Calculated properties

* NbSiC<sub>2</sub> (space group P6<sub>3</sub>mc, No. 186), under an applied pressure of 12 GPa: DFT (PBE) cell parameter a 3.166 Å, cell length c 10.82 Å, crystallographic density D<sub>x</sub> 5.126 g/cm3, ⟨d<sub>NN</sub>⟩ 1.928 Å, shortest Nb nearest-neighbour distance 2.022 Å, distance from Nb to its farthest first-shell neighbor 2.161 Å
* SrBPF<sub>10</sub> (space group P-62m, No. 189): DFT (PBEsol) electron effective mass 0.69 m_0
* NaAgCl<sub>2</sub> (space group R3m, No. 160): DFT (PBEsol) cell parameter a 4.271 Å, cell length c 20.60 Å, crystallographic density D<sub>x</sub> 3.088 g/cm3, ⟨d<sub>NN</sub>⟩ 2.572 Å
* HfTi<sub>3</sub>O<sub>8</sub> (space group P2/m, No. 10): PBE+U reciprocal of the direction-averaged inverse hole effective mass 1.986 m_0